Simulation summary

When GdNiAl4 (Cmcm) is calculated with DFT-r2SCAN, the bare plasma frequency ωpl is 3.81 eV, the rms Fermi velocity ⟨v_F²⟩^(1/2) is 5.52 ×10⁵ m/s, the product of electrical resistivity ρ and carrier mean free path λ is 20.0 ×10⁻¹⁶ Ω m², the minimum plasma frequency is 2.48 eV, the ωp,max is 4.64 eV and the ρ0λ along the best axis is 13.2 ×10⁻¹⁶ Ω m².

When YCo9Si2 (I41/amd) is calculated with DFT-r2SCAN, the ρλ product along the least favorable axis is 23.3 ×10⁻¹⁶ Ω m² and the transport spin polarization is 70 %.

When TiCa2O4 (Pnma, #62) is calculated with DFT-r2SCAN, the C11 is 118 GPa, the C12 is 58.3 GPa, the C13 is 64.3 GPa, the C22 is 144 GPa, the C23 is 66.3 GPa and the C33 is 196 GPa.

We ran DFT-r2SCAN on SrAl2O7B2 (R-3c, #167) and found that its conduction-band effective mass parallel to the ab plane is 0.57 m_0 and its electron effective mass along [001] is 0.51 m_0.

When PdLiIO6 (P-31c, #163) is calculated with DFT-r2SCAN, the m* of holes parallel to the (001) plane is 4.9 m_0 and the mh* (∥ c) is 2.4 m_0.

When Ga2Zr (Cmmm, #65) is calculated with DFT-r2SCAN, the mean Bader charge on zirconium atoms is 1.24 e and the mean Bader charge on gallium atoms is -0.62 e.

When Al5Mo (P6322, #182) is calculated with DFT-r2SCAN, the N(EF) is 0.16 per eV per atom.

We ran r²SCAN shifted to the HSE06 gap on Ca2YPaN4 (P2/m) and found that its refractive index extrapolated to infinite wavelength is 2.53, its electronic contribution to the dielectric constant is 6.41, its RI at 589 nm is 2.76, its birefringence in the long-wavelength limit is 0.153, its birefringence at 589 nm is 0.193 and its direct absorption edge (α = 1 μm⁻¹) is 2.39 eV.

When MnRuRhSi (F-43m) is calculated with DFT-r2SCAN, the C11 is 384 GPa, the C12 is 168 GPa and the C44 is 122 GPa.

When RbBaVSe4 (P21/m) is calculated with r²SCAN+rVV10 shifted to the HSE06 gap, the refractive index extrapolated to infinite wavelength is 2.48, the electronic contribution to the dielectric constant is 6.13, the RI at 589 nm is 3.06, the birefringence in the long-wavelength limit is 0.157, the birefringence at 589 nm is 0.506 and the direct absorption edge (α = 1 μm⁻¹) is 2.07 eV.

We ran DFT-HSE06 on EuB2H8 (Fdd2, #43) and found that its calculated Eg^dir is 2.92 eV.

When ZnY2BaO5 (Pnma, #62) is calculated with DFT-r2SCAN, the me* is 1.20 m_0.

We ran DFT-r2SCAN on ZnAg5Ca2 (Cmcm, #63) and found that its bare intraband plasma frequency ħω_p is 4.41 eV, its smallest eigenvalue of the unscreened plasma frequency tensor is 3.38 eV, its lowest plasmon frequency is 8.12 eV, its plasmonic FOM (−Re ε/Im ε) at 633 nm is 1.7, its opaque-surface solar absorptance α_sol is 22 % and its luminous transmittance of a 10 nm thick film is 38 %.

We ran DFT-HSE06 on SrN3Cl (P21/m, #11) and found that its calculated Eg^dir is 5.79 eV and its calculated Eg (with SOC) is 5.59 eV.

When Co6TiP4 (P-6m2, #187) is calculated with DFT-r2SCAN, the dNN(Co–P) is 2.14 Å and the dNN(Ti–P) is 2.67 Å.

We ran DFT-r2SCAN on CuIrZr2 (Fm-3m, #225) and found that its zirconium 4d density of states at the Fermi energy per eV per zirconium atom is 1.00, its iridium 5d density of states at the Fermi energy per eV per iridium atom is 0.42 and its copper 3d density of states at the Fermi energy per eV per copper atom is 0.17.